Calculated properties

* metathesis reaction MoO₂F₂ + SiH(CH₃)₃ → MoH(O)₂F + SiF(CH₃)₃ in the gas phase: CCSD(T)//ωB97X-D3(BJ) (remark: not checked against measurements; its basis overbinds saddles with such heavy atoms, so the barrier is probably too low) 298 K activation enthalpy for the singlet channel measured from the separated-reactant asymptote 36.9 kJ/mol
* In-Zn-O in the amorphous phase (In:Zn at. ratio 2:1), O atom (bonded to 3 In and 1 Zn; 3.08 Å from the defect) at an O vacancy (charge 0; the missing O was bonded to 1 In and 2 Zn; nearest metals Zn at 1.7 Å, In at 1.8 Å, Zn at 2.4 Å, In at 3.5 Å and In at 3.5 Å): HSE06 on r2SCAN geometries (remark: such values missed their lab check; a learned potential made the glass; includes a lasting rearrangement of the glass) ¹⁷O quadrupolar coupling constant C_Q 3.71 MHz
* surface-hydroxylated m-ZrO₂(-111) (4.5 OH_br/nm²), surface O atom (bonded to H and Zr; accepting an H bond from N; 0.4 Å above the adsorbate-free surface's top heavy atom) beside intact adsorbed benzotriazole, at a coverage of 0.75/nm²: r2SCAN ΔSCF on r2SCAN+rVV10 geometries (remark: its lab check passed, but had no case like this; at best metastable, as a reacted form is lower; a bond of the surface opens) binding energy Eb of the oxygen 1s level with respect to the vacuum level of the surface without adsorbates (calibrated to one measured line) 535.99 eV, O 1s core-level shift with respect to the substrate line 1.33 eV, O 1s CLS in the initial-state approximation, relative to the substrate peak 0.23 eV, relaxation contribution to the O 1s chemical shift with respect to the substrate peak 1.10 eV
* dried amorphous SiO2, with strained, exposed Si and 1.4 free OH per nm², O atom (bonded to C and Si, and to Si of the surface) of intact adsorbed SiPh(OMe)3, coverage 0.69 per nm²: PBEsol ΔSCF on r2SCAN+rVV10 geometries (remark: its lab check passed, but had no case like this; one small patch, and a learned potential made the glass; the surface is metastable, as it has a lower form; at best metastable, as a reacted form is lower) binding energy Eb of the oxygen 1s level with respect to the vacuum level of the surface without adsorbates (calibrated to one measured line) 540.00 eV, O 1s core-level shift with respect to the substrate line 1.83 eV
* the reaction SiH3CH3* → CH3* + SiH3* on Co/Si-terminated CoSi(100) precovered with 0.6 iPr-dad per nm², 1.56 nm² cell, iPr-dad: 1,4-diisopropyl-1,4-diazabutadiene: optB88-vdW//rev-vdW-DF2 (remark: not checked against measurements; an adsorbed state may be short-lived; it may split as it lands) energy change of the surface reaction, each species adsorbed on its own -0.09 eV
* wurtzite GaN [P63mc], S on N's site next to a vacancy of Ga, charge -1, C1 but nearly Cs symmetry, atom: the defect's S, with 3 Ga as neighbours: r²SCAN on-site IFC along the stiffest principal axis (rest of the lattice fixed) 16.0 eV/Å², middle eigenvalue of the on-site force-constant matrix with all other atoms held fixed 14.4 eV/Å², smallest eigenvalue of the on-site force-constant matrix with all other atoms held fixed 9.26 eV/Å²
* 4H-SiC, vacancy–H complex (V_{Si}–Hᵢ), k configuration on the Si sublattice, M(q = -2) = 1 μ_B, M(q = -3) = 0 μ_B: HISS (remark: such barriers missed their lab check, and real ones can be far lower) electron capture barrier Eb (classical, CCD, initial charge state q = -2) 0.02 eV, Marcus barrier for conduction-band electron capture by the -2 charge state 0.03 eV
* amorphous phase of In-Ga-Zn-O with 2:1:3 cation stoichiometry, O atom (neighbours Ga at 1.89 Å (which has 4 O), Zn at 1.96 Å (4 O), Zn at 2.07 Å (4 O), In at 2.38 Å (3 O); 3.18 Å from the defect) at an O vacancy (charge 0; the missing O was bonded to 2 In and 2 Zn; nearest metals In at 1.6 Å, Zn at 1.8 Å, In at 2.3 Å, Zn at 2.5 Å and Zn at 3.4 Å): LAK ΔSCF on r2SCAN geometries (remark: not checked against measurements; a learned potential made the glass) O 1s XPS binding energy shift vs. the mean over O atoms in the defect-free film -0.01 eV
* clean Cu₂O(111) slab, surface Cu atom (bonded to O; 2.8 Å below the adsorbate-free surface's top heavy atom; one of 4 alike) beside reacted AlMe2Cl (split into CH3AlCl (on Cu and O) and CH3O (with O from the slab, with no bond to the surface)), at a coverage of 0.81/nm²: r2SCAN+rVV10 (remark: another termination may be more stable; the surface is metastable, as it has a lower form; other products may be lower) copper–oxygen bond length 1.90 angstrom
* hexagonal La₂O₃, Sc at the La position (Sc_{La}), charge -1, spin 1/2, about Cs symmetry, nucleus: La with 7 O at 2.33 to 2.77 Å, 6.73 Å from the atom with the most spin, mean of 2 alike: DD-PBE0 on HSE06 geometries (remark: hardly checked against measurements for such a metal; the cell is far too small for this state; the orbital term is left out, and may be large; the isotropic part lacks core polarization) isotropic part of the ¹³⁹La hyperfine tensor 14.0 MHz, lanthanum-139 axial hyperfine parameter b (with A∥ = a + 2b) -0.25 MHz
* ZrHfO₄ [Pc, #7], F–La complex (F_{O}–La_{Hf}), atomically ordered alloy, global-minimum geometry for each charge state q: HSE (remark: not checked against measurements) lowest eigenvalue of the elastic dipole tensor in charge state -2, with the Fermi level at the VBM (positive for lattice expansion) 16.5 eV, middle principal elastic dipole moment at charge -2, Fermi level at VBM (sign convention: positive expands the crystal) 25.2 eV, largest principal value of the elastic dipole tensor in charge state -2 with the Fermi level at the VBM (positive for lattice expansion) 33.8 eV
* an O vacancy in amorphous Ga-Zn oxide (Ga:Zn = 1:5), Fermi level at the conduction band minimum, against ½O2: HSE06 (relaxed in HSE06) (remark: a learned potential made the glass; not checked against measurements) standard deviation across samples of the minimum formation energy over all sites, charge +2 0.34 eV
* monoclinic HfO₂ [P2₁/c, #14], Ca–Ti complex (Ca_{Hf}–Ti_{Hf}), defect charge of -2: r²SCAN (remark: such values missed their lab check) initial-state O 1s core-level shift ΔEB with respect to the perfect crystal for the atom at 3.1 Å from the defect centre -0.85 eV, oxygen 1s initial-state core-level shift (CLS) in binding energy with respect to the pristine crystal, for the one atom with the lower value among 2 inequivalent types 3.2 Å from the center of the defect -0.86 eV, initial-state O 1s core-level shift (CLS, binding-energy scale) from pristine bulk for one atom in the shell 3.2 Å from the defect center, higher in value of the shell's 2 site classes -0.36 eV, initial-state O 1s core-level shift ΔEB with respect to the perfect crystal for the atom at 3.6 Å from the defect centre -0.33 eV, initial-state O 1s core-level shift ΔEB with respect to the perfect crystal for the atom at 3.9 Å from the defect centre -0.77 eV, initial-state O 1s core-level shift ΔEB with respect to the perfect crystal for the atom at 4.1 Å from the defect centre -0.42 eV
* amorphous In-Ga-Zn oxide (In:Ga:Zn = 2:1:1), O atom (of a hydroxyl; neighbours Zn at 2.00 Å (which has 4 O), In at 2.26 Å (5 O), In at 2.40 Å (5 O); H at 0.983 Å; 0.98 Å from the defect) at interstitial H (charge +1; as a hydroxyl; nearest metals Zn at 2.6 Å, In at 2.7 Å, In at 3.0 Å, In at 3.0 Å and In at 3.0 Å): r²SCAN (remark: such values missed their lab check; a learned potential made the glass; includes a lasting rearrangement of the glass) ¹⁷O quadrupolar coupling constant C_Q -5.35 MHz, electric field gradient asymmetry parameter 0.18
* amorphous phase of In-Ga-Zn-O with 1:4:1 cation stoichiometry, Zn atom (bonded to 4 O; 3.25 Å from the defect) at interstitial H (charge +1; as a hydroxyl; nearest metals Ga at 2.4 Å, Ga at 2.4 Å, Ga at 2.7 Å, In at 3.1 Å and Ga at 3.1 Å): r²SCAN (remark: such values missed their lab check; a learned potential made the glass) ⁶⁷Zn quadrupolar coupling constant C_Q 20.7 MHz, electric field gradient asymmetry parameter 0.58
* zinc-blende AlSb, interstitial B atom (Bᵢ): r2SCAN+rVV10 (remark: the spin is unsure; a lower state may be missing) number of unpaired spins in charge state -2 1, local magnetic moment on the B atom in charge state -2, within its PAW sphere 0.01 μ_B
* reaction Mo((CH3)3CN)2Cl2* → Mo((CH3)3CN)2Cl* + Cl* on Mo(110) precovered with 5.7 CH3 per nm², 1.75 nm² surface supercell: optB88-vdW//rev-vdW-DF2 (remark: the same calculation in rev-vdW-DF2 missed its lab check on clean surfaces' barriers; the saddle has no imaginary mode on a rigid slab; the clean surface's value is doubtful) ΔETS relative to the clean surface (gas-phase reference for both) 2.73 eV
* hexagonal NbN [P-6m2, #187], interstitial Cr atom (Crᵢ): r²SCAN (remark: not checked against measurements) solution energy of Cr relative to bulk Cr 7.82 eV
* reactant complex of the gas-phase abstraction Rh(EtCp)(CO)2 + NH2 → Rh(cyclo[C(CH2CH2)CHCHCHCH])(CO)2 + NH3, spin doublet: ωB97X-D3(BJ) C–H distance (bond broken in the reaction) 1.10 angstrom, Mayer bond order of the C–H bond broken in the reaction 0.97, distance between the N and H atoms that become bonded in the reaction 2.67 angstrom, Mayer bond order (MBO) of the N–H bond created during the reaction 0.00
* monoclinic Ga₂O₃, Pb at the Ga position (Pb_{Ga}), charge 0, spin 1/2, on the Ga site with 6 O at a mean 2.00 Å, about Cs symmetry, nucleus: O with 3 Ga at 1.87 to 2.07 Å and 1 Pb at 2.28 Å, 2.28 Å from the atom with the most spin: HSE (remark: this charge is never the stable one) ¹⁷O A-tensor eigenvalue of smallest magnitude -42.5 MHz, ¹⁷O principal hyperfine coupling constant (middle by magnitude) -42.5 MHz, largest-magnitude principal value of the ¹⁷O hyperfine tensor -85.2 MHz, core-polarisation term of the isotropic ¹⁷O HFCC 11.4 MHz
* cubic SrTiO₃ (Pm-3m) with Sb/(Sb+Ti) = 12.5% (2.1×10²¹ cm⁻³), periodic dopants in the neutral charge state, lattice vectors of the r2SCAN-relaxed undoped host, spin-orbit effects omitted: r²SCAN (remark: not checked against measurements; forms that distort the whole host were lower) doping-induced shift of the lowest VBM-derived level -0.365 eV, Bloch spectral weight of the lowest level of the split VBM 32 %, doping shift ΔEv of the second-lowest-energy component of the split VB edge -0.123 eV, spectral weight carried by the second-lowest component of the split valence band maximum 67 %
* InAlP₂ (P-4m2) with 1.56% of the P sites occupied by Ge (3.4×10²⁰ cm⁻³), ordered-alloy model without spin-orbit coupling, periodic arrangement of neutral dopant atoms, undoped bulk r2SCAN cell dimensions: LAK on r2SCAN geometries (remark: not checked against measurements) percentage contribution of germanium to the conduction band minimum (CBM) 0.4 %, conduction band edge spin splitting (minority minus majority) 0.005 eV
* vacant O site near the junction of Si₂N₂O with the (001) surface of Si, at a depth of 2.3 Å in amorphous Si₂N₂O from interface 1, 2-fold coordinated by Si: HISS (remark: one site in one model; shallow levels aren't counted) single stable charge state over the full range of EF in the Si gap 0.00 e
* interstitial silicon beneath the stepped Rh(211) surface, 1.4 Si atoms/nm², lowest-energy site 2.15–4.3 Å below the surface: rev-vdW-DF2 (remark: metastable, as a structure with a displaced host atom lies over 1 eV lower) Si vib. freq. (fixed host, min. of 3 modes) 447 cm^-1, vibrational wavenumber of Si in the frozen host (intermediate mode of three) 457 cm^-1, Si vib. freq. (fixed host, max. of 3 modes) 491 cm^-1
* hydroxylated α-Al2O3(0001), with 15.3 bridging OH per nm², band of the C-C stretch of CH3 bonded to C (mixed with the C-C stretch of CH2 bonded to C and Si; one mode per cell) at the reacting site after the step O-H* + Si(nPr)Cl3 → O-Si(nPr)Cl2* + HCl, 1.4 nm² cell: GGA-PBEsol (remark: the product may have lower forms) avg. bond length (stretching bonds) 1.522 angstrom
* t-Hf₀.₅Zr₀.₅O₂:Eu (P42/nmc) with 12.5% Eu on the cation sublattice and 3.12% charge-compensating V_O on the O sublattice, zero stress, one Hf₁₄Zr₁₄Eu₄O₆₂ special quasirandom structure (SQS): r2SCAN+rVV10 (remark: the tetragonal cell is distorted, and is tetragonal only on average; nearer to cubic than to tetragonal) Bader charge of Eu (average) 2.22 e, Bader charge of Hf (average) 2.73 e, Bader charge of Zr (average) 2.70 e, Bader charge of O (average) -1.37 e
* near-interface carbon interstitial in Al₂O₃/4H-SiC(0001), depth 4.4 Å in a-Al₂O₃ from interface 2 with the C face (000-1) of 4H-SiC, bonding 1Al+2O (charge +2) and 3Al+1O (charge -2): r²SCAN (remark: one site in one model; includes a wider rearrangement of the stack; the defect moves or rebonds away from this site; the same calculation in HSE06 missed its lab check) effective correlation energy U for defect charge q = -1 0.66 eV
* zinc-blende SiGe, Cd at the Si position (Cd_{Si}), an ordered alloy, charge 0, spin 1, about C3v symmetry, nucleus: Cd with 4 Ge at 2.50 to 2.60 Å, part of the defect, 2.6 Å from the atom with the most spin: DD-PBE0 on HSE06 geometries (remark: the ground state is unsure; probably depends on the cell's size; the isotropic part lacks core polarization) ¹¹¹Cd isotropic hyperfine coupling constant 72.5 MHz, anisotropic ¹¹¹Cd hyperfine coupling constant b (A∥ = a + 2b) 24.4 MHz
* wurtzite AlN, Sb at the N position (Sb_{N}), net magnetization 0 μB (q = 0), 1 μB (q = -1): r2SCAN + one-dimensional multiphonon theory with HSE06 coupling (remark: one charge would lose its carrier to a band; such values missed their lab check badly, and real capture can be far faster) direct nonradiative multiphonon electron capture cross section at T = 300 K, initial charge state 0 1.1e-18 cm²
* Cl-terminated Si(111) (one Cl per top-layer Si atom), F atom (in CF2; bonded to C; one of 2 alike) of reacted CF2 (turned into CClF2 (with Cl from the slab, on Si)), at a coverage of 0.87/nm²: HSE06 ΔSCF on r2SCAN+rVV10 geometries (remark: other products may be lower) binding energy Eb of the fluorine 1s level with respect to the vacuum level of the surface without adsorbates (calibrated to one measured line) 692.02 eV
* reduced-density amorphous InGaZnO₄ (ρ = 5.53 g cm⁻³), Ga atom (bonded to 5 O; 3.79 Å from the defect) at two interstitial H from a split H2 (charge 0; as one H on metal and a hydroxyl; the metals nearest to either H are Zn at 1.6 Å, Ga at 2.4 Å, Zn at 2.5 Å, Ga at 2.6 Å and Zn at 2.7 Å): HSE06 on r2SCAN geometries (remark: such values missed their lab check; a learned potential made the glass) nuclear quadrupole coupling constant C_Q of ⁷¹Ga 22.1 MHz
* Ga-Zn-O in the amorphous phase (Ga:Zn at. ratio 1:1), Zn atom (bonded to 5 O at 1.99 to 2.47 Å), defect-free, melt-quenched sample 7: HSE06 on r2SCAN geometries (remark: such values missed their lab check; a learned potential made the glass) ⁶⁷Zn quadrupolar coupling constant C_Q -21.3 MHz